Simulation summary

Nb2TaZr2N5 [#44] (+3% strain along the [100] axis, no transverse cell relaxation) was studied in DFT-PBE (remark: doubtful), where its strain energy equals 13.66 meV/atom.

Al2ZnO4 spinel [#227] (+2.4% biaxial strain in (001), no Poisson relaxation) was studied in HSE06@PBE, where its theoretical direct band gap equals 5.569 eV.